DFT results

galena (PbS) (Fm-3m), P on S's site
functional: DD-RSH-CAM + a hydrogenic model with r²SCAN's band mass
remark: spin-orbit coupling matters here, and is left out; this method missed its lab check
transition level above valence band (0/-1): 0.00 eV
transition level below conduction band (0/-1): 0.59 eV

W2C (P-31m), F at an interstitial site, energetically preferred site, F with 8 C and 6 W neighbors, HF as the F source, H2 released
functional: RPBE on rescaled r²SCAN geometries
remark: not checked against measurements
solution energy (without zero-point energy): 3.38 eV
solution energy (with zero-point energy from r2SCAN): 3.30 eV